1. bare W(110) against amorphous Si$_{3}$N$_{4}$ having 4.3 NH$_{2}$ and 4.3 NH sites per nm², initial uptake of tetraisopropoxohafnium after the inhibitor acetylacetone (enol) (100 Pa; a full layer wherever it stays), precursor pressure at the surface 10 Pa: transition-state theory on optB88-vdW//r2SCAN+rVV10 (no better than guessing on published processes) (remark: r2SCAN+rVV10 missed its lab check on sticking probabilities; first steps on ideal surfaces, not a film's selectivity; one patch of a glass that a learned potential made; the limits are for a further step that takes 1 s or no time; the slab has a lower form; this approach missed its lab check on selectivity; uptake on W(110) may be too high) lower limit of log10 r$_{uptake}$(W(110)) − log10 r$_{uptake}$(Si$_{3}$N$_{4}$) at 150 °C -23.6, upper limit of the common logarithm of the uptake rate on W(110) divided by that on Si$_{3}$N$_{4}$, 150 °C 33.9